DD-r²SCANH with spin-orbit coupling gives InGeAsO$_{6}$ (P321, #150) a DD-r²SCANH direct–fundamental gap difference E$_{g}$,dir − E$_{g}$ of 0.00 eV.

Measurements on ZnSO4·H2O (C2/c) find a formation enthalpy of -1304.5 kJ/mol for ZnSO4(H2O) (298 K). r²SCAN gives ZnSO$_{4}$·H$_{2}$O (C2/c, #15) a heat of formation of -1.43 eV/atom.

r²SCAN gives Ba$_{3}$In$_{6}$Al$_{6}$Si$_{6}$O$_{32}$F$_{2}$ (P$\bar{1}$, #2) a V/N of 13.9 Å³/atom.

HSE predicts that W2SeS3 (P63/mmc) has a calculated bandgap of 1.50 eV.

r²SCAN predicts that the (100) surface of BaPdAl (P213) has an E$_{surf}$ of 0.77 J m⁻².

r²SCAN+rVV10 predicts that antiperovskite Mg3AsN (Pm-3m) has a bulk modulus B$_{0}$ of 97 GPa.

r²SCAN+U predicts that the (511) facet of copper titanium tantalum oxide Cu$_{2}$Ti$_{3}$Ta$_{2}$O$_{13}$ (C2/c, #15) has an E$_{surf}$ of 1.18 J m⁻².

r²SCAN+rVV10 gives Ag$_{2}$HgGeTe$_{2}$S$_{2}$ (C2, #5) a shear modulus of 14 GPa and a Young's modulus of 37 GPa.